DFT results

Calculations on the splitting of surface-bound CH₃CH₂I into surface-bound CH₂CH₂I and H on the ruthenium (0001) surface already carrying 1.9 ethylcyclopentadienyl ligands per square nanometer (A = 1.59 nm²) with harmonic transition-state theory on rev-vdW-DF2 (remark: this method missed its lab check on clean surfaces' barriers; the saddle is mainly another motion than the bond's breaking; may be too fast, as any rise to the separated fragments isn't counted; a reactant or product has no intact minimum; further bonds break past the saddle) yield a decadic logarithm of the forward rate coefficient in s⁻¹ at 200 °C of 12.7, a decadic logarithm of the forward rate coefficient in s⁻¹ at 300 °C of 12.8 and a decadic logarithm of the forward rate coefficient in s⁻¹ at 400 °C of 12.8.

Calculations on a C_O center in HfZrO₄ (Pc) (polar orthorhombic phase, Hf and Zr in alternate (001) planes, charge -1, spin 1/2, on the O site with 2 Hf and 2 Zr at a mean 2.19 Å, about C1 symmetry, nucleus: Hf with 6 O at 2.08 to 2.31 Å and 1 C at 2.23 Å, 2.23 Å from the atom with the most spin) with r²SCAN on HSE06 geometries (remark: this charge is never the stable one; the isotropic part lacks core polarization) yield an A_iso(¹⁷⁷Hf) of 74.7 MHz and a dipolar ¹⁷⁷Hf hyperfine coupling constant T (A∥ = a_iso + 2T) of 11.4 MHz.